the IrO₂(110)-supported W_6 cluster (bare support) (most stable flat-lying geometry) was studied in r2SCAN+rVV10 (remark: may include a change of the surface itself; the thin slab distorts), where its shortest intracluster W–W distance equals 2.47 Å, its distance to the nearest surface O atom equals 1.97 Å, its total Bader charge of the cluster equals 4.80 e, its net spin magnetisation of the cluster by Hirshfeld partitioning equals 1.2 Bohr magnetons and its adhesion energy relative to the free cluster frozen in its supported geometry (positive = bound) equals 23.86 eV.
Within r2SCAN+rVV10, a 3-atom W nanocluster on a bare rutile TiO₂(110) support (lowest-energy 3D or upright configuration) (remark: depends on the slab's thickness) is found to have a shortest intracluster W–W distance of 2.33 Å, a distance to the nearest surface O atom of 2.10 Å, a total Bader charge of the cluster of 1.72 e, a net spin magnetisation of the cluster by Hirshfeld partitioning of 0.0 Bohr magnetons and an adhesion energy relative to the free cluster frozen in its supported geometry (positive = bound) of 7.76 eV.
Within DFT (PBEsol), the RuAl(110)-supported W_3 cluster (bare support) (lowest-energy 3D or upright configuration) is found to have a shortest intracluster W–W distance of 2.31 Å, a distance to the nearest surface Ru atom of 2.40 Å, a total Bader charge of the cluster of -0.04 e, a net spin magnetisation of the cluster by Hirshfeld partitioning of 0.0 Bohr magnetons and an adhesion energy relative to the free cluster frozen in its supported geometry (positive = bound) of 9.75 eV.